rev-vdW-DF2 run on CH3C(O)CHO adsorbed on Cu(111) finished: nearest-neighbour O_ads–Cu_surf distance = 1.98 angstrom, nearest-neighbour C_ads–Cu_surf distance = 2.15 angstrom, carbon–hydrogen bond length in the adsorbate = 1.10 angstrom, longest carbon-carbon bond length in the adsorbate = 1.50 angstrom, longest intra-adsorbate C-O bond length = 1.35 angstrom